Crystal; Symmetry; System; Theory; Remark; Result
indium zinc oxide (amorphous, 5 In per 1 Zn); -; O atom (neighbours In at 2.07 Å (which has 5 O), In at 2.13 Å (5 O), In at 2.13 Å (5 O), In at 2.22 Å (5 O)), no defects, quench #7; r²SCAN ΔSCF; "not checked against measurements; a learned potential made the glass"; ΔEB(O 1s) with respect to the pristine-film O average 0.36 eV
P atom dissolved interstitially in amorphous ZrB2; -; initially placed in the largest voids and relaxed, averaged over sites; DFT-r2SCAN; a learned potential made the glass; "QB(P) at the TS of the lowest-Ea hop -1.12 e; VB(P) at the TS of the lowest-Ea hop 18.1 Å3; P magmom at the transition state of the easiest hop 0 μ_B; distance between P and the closest neighboring atom at the saddle point of the lowest-barrier jump 1.89 Å"
amorphous HfO2 surface at a coverage of 6.7 F atoms per nm²; -; "C atom (bonded to 3 H and Si; one of 2 alike) of intact adsorbed SiMe2(NMe2)2, coverage 0.84 × 10¹⁴ cm⁻²"; r²SCAN on r²SCAN+rVV10 geometries; "one small patch, and a learned potential made the glass; the surface is metastable, as it has a lower form"; "net Bader charge of the carbon atom in the ground state -0.74 e; final-state partial charge on C from Bader analysis, including the charge of the core hole -1.42 e; screening electrons gained by the adsorbate with the core hole (Bader count, which overstates charge transfer) 0.08; peak-to-peak variation of the initial-state carbon 1s shift among like atoms 0.06 eV"
amorphous oxide with a metal composition of In:Ga:Zn = 3:2:1; -; "O atom (bonded to 1 In, 1 Ga and 2 Zn; to 2 Ga and 1 Zn without the defect; 3.62 Å from the defect) at interstitial H (charge -1; as a hydroxyl; nearest metals Ga at 2.3 Å, In at 2.5 Å, Ga at 2.5 Å, In at 2.6 Å and In at 2.9 Å)"; LAK on r²SCAN geometries; "such values missed their lab check; a learned potential made the glass; metals trap two of the electrons, and in HSE06 such forms are almost never as stable as charge +1; includes a lasting rearrangement of the glass"; ¹⁷O quadrupole coupling constant (C_Q) 3.04 MHz
HF attack on a Hf(OH)3-OHf(OH)3 cluster representing HfO2 with Hf–O bond rupture in aqueous medium; -; 1 additional explicit water molecule(s), 1 M etchant, pathway starting with coordination of the new group to the metal; LC-ωPBE-D3(BJ)/SMD//B3LYP-D4; "this method missed its lab check; includes the metal's uptake of water; the metal may hold too few waters; forms with a further bridge, which can be much lower, were left out"; ΔGPC relative to isolated reactants (T = 25 °C) -37.2 kJ mol⁻¹
ZB indium phosphide; -; phosphorus-on-indium antisite defect, charge +1, Td symmetry, local vibrational mode: the 2nd highest of 4, mostly of atoms other than the defect's P, 3-fold degenerate, in a phonon gap; HSE06 at r²SCAN's lattice; "its lab check passed, but had no case like this; the structure changed as it relaxed; the cell may be too small"; harmonic mode frequency ω (64-site supercell, Brillouin zone sampled at one point) 280 1/cm
SiH2Cl adsorbed on Si-terminated tetragonal WSi2(112) precovered with 18.5 W per nm²; -; 1.24 nm² cell; optB88-vdW//rev-vdW-DF2; "the same calculation in rev-vdW-DF2 missed its lab check on clean surfaces; an adsorbed state may be short-lived; the layer is metastable"; "ΔEf (vs. SiH4(g), HCl(g), H2(g)) -3.76 eV; change in adsorption energy relative to the clean surface (positive = weaker binding) -2.00 eV"
zincblende gallium phosphide; -; gallium-on-phosphorus antisite defect, charge +1, spin 3/2, about Td symmetry, nucleus: Ga with 4 Ga at 2.54 to 2.56 Å, part of the defect and with the most spin; DD-PBE0 on HSE06 geometries; "the ground state is unsure; the isotropic part lacks core polarization"; "gallium-69 contact hyperfine constant -98.2 MHz; Ga-69 dipolar hyperfine constant A_dip (A∥ = A_iso + 2A_dip) 0.00 MHz"
β-gallium oxide; C2/m; calcium at the gallium position neighboring hafnium at the gallium position, charge +1, spin 1/2, on the Ga site with 6 O at a mean 2.00 Å and the Ga site with 6 O at a mean 2.00 Å, about C1 symmetry, nucleus: Ca with 6 O at 2.15 to 2.31 Å, part of the defect, 2.29 Å from the atom with the most spin; PBEsol on HSE06 geometries; the isotropic part lacks core polarization; "⁴³Ca Fermi-contact hyperfine constant 2.16 MHz; anisotropic ⁴³Ca hyperfine constant b (A∥ = a + 2b) -0.16 MHz"
[ReO3(C2HO4)(H2O)2] in water; -; "distorted octahedral, singlet, ligand bound by 1 carboxyl O, protonated at carboxyl O; ligand, in any protonation state: oxalate"; B3LYP-D4/C-PCM with no outer waters; -; "bond length r(O-H) at the H bearing the most positive charge 0.974 Å; zero point energy EZP 259.1 kJ mol⁻¹; Re coordination number 6"
inward diffusion of N at the Ru(10-11) surface; -; 1.5 N atoms/nm², from its most stable site up to 2.15 Å deep to that 2.15 to 4.3 Å deep; rev-vdW-DF2 + harmonic transition-state theory; this method missed its lab check; "log₁₀[k(200 °C)/s⁻¹] -6.4; log₁₀[k(300 °C)/s⁻¹] -3.0; log₁₀[k(400 °C)/s⁻¹] -0.6"
silicon-I; -; substitutional gold neighboring interstitial manganese, overall spin moment 3 μB when the defect charge is +1, 4 μB when it is 0; DFT-r2SCAN; "may be a broken-symmetry spin state; such barriers missed their lab check, and real ones can be far lower"; "Marcus barrier for electron capture in charge state +1 0.59 eV; Marcus activation energy for hole capture by the defect in charge state 0 0.24 eV"
AlHCl2 adsorbed on the Al-terminated Ni2Al3(10-11) surface; -; -; RPBE//rev-vdW-DF2; the same calculation in rev-vdW-DF2 missed its lab check; "E_ads (negative if bound) -1.69 eV; formation energy E_f with respect to solid aluminum and gaseous HCl and H2 -3.32 eV"
α-cristobalite SiO2(101) with 4.9 single Si-OH groups per nm²; -; "reaction O-H* + Fe(iPr-amd)2 → O-Fe(iPr-amd)* + HiPr-amd (first ligand exchange; iPr-amd = N,N'-diisopropylacetamidinato), 1.63 nm² surface cell"; r²SCAN+rVV10; this method missed its lab check on barriers; "transition-state energy relative to the adsorbed state 0.20 eV; ΔE‡ measured from the infinitely separated reactants -1.10 eV; Ea,rev (from adsorbed products) 1.01 eV; energetic span of the reaction path, desorption included (largest rise from any state to a later one) 1.52 eV"
amorphous In-Zn oxide (In:Zn = 2:1); -; "O atom (bonded to 3 In and 1 Zn; 2.81 Å from the defect) at interstitial H (charge -1; as a hydroxyl; nearest metals Zn at 2.5 Å, In at 2.5 Å, Zn at 2.5 Å, In at 2.9 Å and Zn at 3.1 Å)"; DFT-r2SCAN; "not checked against measurements; a learned potential made the glass; it may ionize in a larger cell; metals trap two of the electrons, and in HSE06 such forms are almost never as stable as charge +1; without the cell's charged background, about 0.2 eV higher per unit of positive charge; with the core hole its sign may differ"; "ΔEB(O 1s, initial state) with respect to the pristine-film O average -0.60 eV; defect-induced initial-state shift in the O 1s binding energy of the same atom 0.01 eV"
clean Pt(111) surface; -; "surface Pt atom (bonded to H and 9 Pt; 0.1 Å above the adsorbate-free surface's top heavy atom) beside reacted SiH2I2 (split into SiH (on Pt), H (on Pt) and 2 × I (on Pt)), coverage 0.94 × 10¹⁴ cm⁻²"; RPBE ΔSCF on r²SCAN+rVV10 geometries; "its lab check passed, but had no case like this; other products may be lower"; "Pt 4f7/2 core-level binding energy (CLBE, Fermi-level reference, aligned to one measured peak) 70.97 eV; Pt 4f7/2 binding energy shift relative to the substrate peak -0.09 eV"
the gas-phase protolysis Pt(CH3)3Cp + HI → Pt(CH3)2CpI + CH4; -; -; PW6B95-D3(BJ)//ωB97X-D3(BJ); "the same calculation in ωB97M-V missed its lab check on activation energies; a run didn't converge"; TS enthalpy at 298 K relative to separated reactants (singlet pathway, step 1 of 2) 86.2 kJ mol⁻¹
gallium zinc oxide (amorphous, 1 Ga per 2 Zn); -; "Zn atom (neighbours O at 1.95, 1.97, 1.97, 2.12 and 2.37 Å; nearest metal Zn at 2.69 Å; 4.79 Å from the defect) at an O vacancy holding one H (charge 0; as H on metal; the missing O was bonded to 1 Ga and 2 Zn; nearest metals Zn at 1.2 Å, Ga at 1.7 Å, Zn at 2.5 Å, Zn at 3.3 Å and Ga at 3.4 Å)"; HSE06 on r²SCAN geometries; "a learned potential made the glass; it may ionize in a larger cell; this form is never the stable one in HSE06"; "local s spin magnetization inside the PAW sphere 0.004 electrons; spin-up minus spin-down p occupancy of the atom's PAW sphere 0.003 electrons; d-orbital spin population in the atom's PAW sphere 0.002 electrons"
O interstitial near the amorphous HfO2/amorphous InGa3Zn2O8 interface; -; 0.4 Å into the amorphous InGa3Zn2O8 from interface 2, bonded to 1 Ga + 1 Hf + 1 O at charge 0, bonded to 1 Ga + 2 Hf + 1 Zn at charge -2; HISS; "one site in one model; a metastable level in HSE06; the same calculation in HSE06 missed its lab check"; (-1/-2) charge transition level above the VBM of amorphous InGa3Zn2O8 2.10 eV
the gas-phase ligand exchange RuOF4 + SiH2Cl2 → RuH(O)F3 + SiHCl2F; -; -; ωB97X-D3(BJ); -; "distance between the Ru and F atoms of the reacting bond in the first reactant 1.83 Å; Mayer bond order of the reacting Ru-F bond in the first reactant 0.83; atomic charge of Ru in the first reactant from Hirshfeld population analysis 1.00 e; reacting Si-H bond distance in reactant 2 1.47 Å; Si–H Mayer bond order in the second reactant (reacting bond) 0.94; Hirshfeld charge on Si in the second reactant 0.35 e"
rhombohedral Bi2Se3; R-3m; Gd on Bi's site, with the pure elements as reservoirs; rev-vdW-DF2 with HSE06 band edges; "the guest's 4f shell is frozen; not checked against measurements"; "formation energy (EF = Eg/2) -3.60 eV; thermodynamically stable charge state at EF = E_VBM + Eg/2 0.00 e"
ZnTe (F-43m) with P on 6.25% of the Te sites (1.1×10²¹ cm⁻³); -; periodic array of neutral dopants, at the undoped r2SCAN+rVV10 lattice, no spin-orbit coupling; HSE06 on r²SCAN geometries; not checked against measurements; "Fermi-surface band velocity as a fraction of the undoped band's, corrected for folding by the dopant superlattice 0.98; unfolded spectral weight at the Fermi wave vector kF 95 %; proportion of the band's wavefunction weight on P sites at E = EF 5.9 %; percentage contribution of the replaced atom to the undoped band at the Fermi level 5.3 %"
clean Si(001)-2×1, with its top layer of Sb; -; reaction Pb (adatom) + Sb (top layer) → Pb (top layer) + Sb (adatom) (incorporation of an adatom), 2.36 nm² cell; rev-vdW-DF2//r²SCAN+rVV10; "not checked against measurements; includes a rearrangement of the surface"; ΔE of incorporation (negative = energetically favorable) 0.75 eV
amorphous oxide with a metal composition of In:Ga:Zn = 2:1:3; -; "O atom (bonded to 2 In and 1 Ga; 2.85 Å from the defect) at interstitial H (charge -1; as a hydroxyl; nearest metals Zn at 2.4 Å, Zn at 2.5 Å, Ga at 2.5 Å, In at 2.8 Å and Ga at 3.0 Å)"; LAK on r²SCAN geometries; "such values missed their lab check; a learned potential made the glass; metals trap two of the electrons, and in HSE06 such forms are almost never as stable as charge +1; includes a lasting rearrangement of the glass"; ¹⁷O quadrupole coupling constant (C_Q) 5.64 MHz
B out-diffusion at the Ni-terminated δ-Ni2Si(100) surface; -; b < a < c, 1.9 B/nm², deeper (2.15–4.3 Å) to shallower (≤ 2.15 Å) most stable site; rev-vdW-DF2; "not checked against measurements; a host atom moved far off its site; metastable, as a structure with a displaced host atom lies lower; a whole plane shifted sideways, so it may depend on the slab's size"; "overall energy barrier without zero-point correction 0.55 eV; shift in activation energy due to zero-point vibrations 0 eV; attempt frequency ν0 (T = 300 °C) 5.8e+12 s⁻¹"
H-terminated 4H-SiC(0001) (one H per surface Si atom); -; etch step (*C)3Si• + CH3Cl(g) → (*C)3SiCl + CH3(g) (the dangling bond taking Cl from CH3Cl), 0.98 nm² surface cell; r²SCAN+rVV10; on the hexagonally stacked one of this polytype's two terraces; new Si-Cl bond length in the product 2.07 Å
dissociation of adsorbed AlH(CH3)2 into adsorbed Al(CH3)2 and H on Al/Co-terminated CoAl(110) with 14.3 preadsorbed Al atoms per nm²; -; surface cell area 0.91 nm²; optB88-vdW//rev-vdW-DF2; the same calculation in rev-vdW-DF2 missed its lab check on clean surfaces' barriers; "transition-state energy referenced to the vapour-phase reactant -1.59 eV; TS energy shift, covered minus clean surface, gas-referenced 0.85 eV"
thermal-mode ALD of CoSi2, step 1 Co(CH2CHCH2)(CO)3, step 2 SiH3CH3, on the CoSi2(110) growth surface with both Co and Si in the terminating layer; -; doses: 10 Pa for 2 s then 100 Pa for 10 s, with 5 s purges; a mean-field microkinetic model on optB88-vdW//rev-vdW-DF2 (worse than guessing on published processes); "this model missed its lab check; the model has no sink for the precursor's carbon, so any that stays limits growth; no growth of CoSi2, with solid C favoured; that may be false, as this functional puts deposition too far uphill"; "net areal density of Co atoms added per cycle at 200 °C 0.0084 atoms/nm²; net areal density of Si atoms added per cycle at 200 °C 0.017 atoms/nm²; net areal density of Co atoms added per cycle at 300 °C 0.00 atoms/nm²; net areal density of Si atoms added per cycle at 300 °C 0.00 atoms/nm²"
Ir(111) surface with a 1/4 ML (2×2) oxygen overlayer in fcc hollow sites; -; "surface Ir atom (bonded to O and 9 Ir, and to Co of the adsorbate; 1.1 Å below the adsorbate-free surface's top heavy atom) beside intact adsorbed Co(CO)3(NO), coverage 0.98 × 10¹⁴ cm⁻²"; RPBE ΔSCF on r²SCAN+rVV10 geometries; "its lab check passed, but had no case like this; partly dissociated, with a bond stretched by over 18%; at best metastable, as a reacted form is lower"; "Ir 4f7/2 core-level binding energy (CLBE, Fermi-level reference, aligned to one measured peak) 60.76 eV; Ir 4f7/2 binding energy shift relative to the substrate peak -0.05 eV"
amorphous oxide with a metal composition of In:Ga:Zn = 1:1:2; -; "In atom (neighbours O at 2.07, 2.11, 2.19 and 2.26 Å; H at 1.80 and 2.44 Å; nearest metal Zn at 3.07 Å; 1.8 Å from the defect) at an O vacancy holding two H (charge 0; as two H on metals; the missing O was bonded to 1 In, 1 Ga and 2 Zn; nearest metals In at 2.1 Å, Zn at 2.1 Å, Zn at 2.1 Å, Ga at 2.5 Å and Zn at 3.4 Å)"; DFT-r2SCAN; "not checked against measurements; a learned potential made the glass; with the core hole its sign may differ"; "ΔEB(In 1s, initial state) with respect to the pristine-film In average 0.35 eV; defect-induced initial-state shift in the In 1s binding energy of the same atom 0.06 eV"
amorphous oxide with a metal composition of In:Ga:Zn = 2:3:1; -; "O atom (bonded to 1 In and 2 Ga; 2.82 Å from the defect) at an O vacancy with one H 3.4 Å away (charge -1; as H on metal; the missing O was bonded to 2 In, 1 Ga and 1 Zn; the metals nearest to the vacant site are In at 1.5 Å, In at 1.8 Å, In at 2.6 Å, In at 2.8 Å and Ga at 3.4 Å)"; DFT-r2SCAN; "such values missed their lab check; a learned potential made the glass; metals trap two of the electrons, and in HSE06 such forms are almost never as stable as charge +1"; "¹⁷O quadrupole coupling constant (C_Q) 4.79 MHz; η (EFG) 0.36"
CH4/r-GeO2(110) (clean); -; non-dissociative adsorption, θ = 0.93 nm⁻²; HSE06-D3//r²SCAN+rVV10; depends on the slab's thickness; adsorption energy E_ads (negative = exothermic) -0.30 eV